rev-vdW-DF2//r2SCAN+rVV10 run on fluorinated (-111) facet of m-ZrO2 carrying 18.0 F per square nanometre, reaction Zr* + 4 F* + 3 H2(g) → Zr vacancy + ZrH3F(g) + 3 HF(g) at a top Zr atom (originally bonded to 6 F; already out on the surface, 6.4 Å from its lattice site), rebuilt surface, 1.33 nm² simulation cell (remark: r2SCAN+rVV10 missed its lab check on which materials etch; the surface has many rebuilt forms, and lower ones may exist; the surface is metastable, as it has a lower form) finished: overall reaction energy per atom removed = 9.01 eV